DFT results

When a sheet of Re2SeTe3 (space group P-1) (2 layers) is calculated with rev-vdW-DF2, the ionization potential is 4.75 eV.
When a neutral Bi-site vacancy (site 2 of 2) in tetragonal Bi5PtSr8 (space group No. 82) (28 atoms/cell) is calculated with r2SCAN, the DOS within ~0.4 eV of EF is 0.169 states/eV per atom.
When cubic CoGe2Ir (space group No. 225) is calculated with PBEsol, the incompressibility is 199 GPa.
We ran BLYP+D3(BJ) on MgZnGa4O8 (space group C2/m) and found that its theoretical widest band gap in the vicinity of the Fermi level is 1.855 eV and its theoretical energy separation between the highest filled and lowest empty states is 1.855 eV. As measured, Zn0.5Mg0.5Ga2O4 (alloy, spinel, Fd-3m) has an optical gap of 4.75 eV (single crystal, pseudo-direct, optical absorption).
When F substituting for Cl in ZrI2Cl (space group Amm2) (12.5% F) is calculated with HSE06+D3(BJ) (remark: doubtful), the theoretical widest band gap in the vicinity of the Fermi level is 0.921 eV and the theoretical energy separation between the highest filled and lowest empty states is 0.921 eV.
When Pd incorporated on the Ge sublattice in tetragonal GeS2 (space group No. 122) (1/10 substitution) is calculated with r2SCAN, the substitutional energy is 2.68 eV.
We ran PBEsol on a (100)-cut slab of RhRu5 (~12 Å thick ({10-11} of the parent hexagonal lattice), outermost Ru replaced by Co) and found that its magnetic moment per atom is 0.21 Bohr magnetons per atom.
When a (001)-cut slab of LuO4V (around 8 Å in thickness, indices relative to the ordered structure's axes) is calculated with HSE12s, the theoretical band gap Eg is 4.26 eV.
When tetragonal AgY4Zn (space group No. 123) is calculated with r²SCAN+D3(BJ)-ATM, the DOS within ~0.2 eV of EF is 1.309 states/eV per atom.
When monoclinic Cd4S2Se3Zn (space group No. 5) is calculated with Stillinger-Weber (force field), the polycrystalline shear wave velocity is 2.559 km s⁻¹ and the Debye characteristic temperature from elastic data is 287.8 K.
When the (0 1 0) surface plane of orthorhombic TaW3 (space group No. 71) (6.7 Å thick film) is calculated with WC (remark: doubtful), the DOS within ~0.2 eV of EF is 0.929 states/eV per atom.
We ran LDA on a neutral Ca-site vacancy in tetragonal AgCCa2Ni (space group No. 123) (30-atom supercell, referenced to the pure elements) (remark: doubtful: it includes the strain energy of another functional's geometry) and found that its ΔEf is 3.39 eV.
When the (1 0 1) surface plane of tetragonal Ba3Mg2Zn (space group No. 123) (11.7 Å thick film) is calculated with PBEsol, the vacuum work function is 2.65 eV.
When Ga2Sc3InN6 (space group P1) is calculated with HSE06, the mean interatomic distance between scandium and its 4 nearest neighbouring atoms is 2.093 angstrom.
When Pb incorporated on the Na sublattice in hexagonal NaO2Tl (space group No. 194) (1/8 substitution) is calculated with r2SCAN, the length of lattice vector a is 3.386 angstrom, the cell parameter along the c axis is 11.38 angstrom, the average distance from the dopant site to its 6 nearest neighbors is 2.524 angstrom and the change in cell volume per atom is 3.262 %.
When Pd substituting for Sn in Sn2TiO4 (space group P42/mbc) (1 in 8) is calculated with r2SCAN (remark: doubtful), the substitutional energy is 2.29 eV.
We ran PBEsol on tetragonal Ga2GeTe (space group No. 122) and found that its elastic stiffness constant C33 is 81.40 GPa, its elastic stiffness constant C44 is 38.10 GPa, its Poisson's ratio νH in the Hill approximation is 0.255, its isotropic aggregate VP is 4.135 km s⁻¹, its polycrystalline shear wave velocity is 2.372 km s⁻¹ and its Debye characteristic temperature from elastic data is 263.9 K.
When the (0 1 0) surface plane of monoclinic GeSi5 (space group No. 11) (H-terminated 7.7 Å slab) is calculated with HISS, the electron affinity is 3.19 eV.
We ran r2SCAN on a (001)-cut slab of Cl4Pa (about 8 Å thick, with fluorine in place of the outermost chlorine) and found that its largest local spin magnetic moment μ_spin is 0.816 μB.
We ran PBEsol on the (1 1 0) surface plane of cubic AlIrMnNb (space group No. 216) (10.7 Å thick film) and found that its vacuum work function is 4.71 eV.
We ran r2SCAN on a (101) film of FeAu4 (about 8 Å thick ({551} on the underlying cubic axes), with Hg for the outermost Au) and found that its magnetic moment per atom is 0.65 Bohr magnetons per atom.
When monoclinic Ir7Rh3 (space group No. 12) is calculated with HSE03, the theoretical band gap Eg is 0.00 eV.
When rhombohedral Co4S3Se5 (space group No. 146) is calculated with SevenNet-0 (machine-learned potential), the Hill shear modulus is 47.00 GPa, the Hill Young's modulus EH is 123.2 GPa, the frequency of the highest optical mode at Γ in the computed cell is 278.7 cm^-1, the ΔE_mix vs. Pa-3 CoS2 and Pa-3 CoSe2 is 21.56 meV per atom, the Poisson's ratio νH in the Hill approximation is 0.311 and the isotropic aggregate VP is 5.149 km s⁻¹.
When orthorhombic IrO5W (space group No. 38) is calculated with r2SCAN, the DOS within ~0.4 eV of EF is 0.248 states/eV per atom.